Calculated properties

rhombohedral CaSnN2 [R-3m, no. 166], neutral Li interstitial, 28-atom supercell, referenced to the pure elements; optB88-vdW (remark: doubtful: it includes the strain energy of another functional's geometry); energy of formation 3.02 eV